Task: estimate the r2SCAN meta-GGA result for the (10-10) surface of wurtzite cadmium sulfide (No. 186).
Answer: surface formation energy 0.4 J m⁻²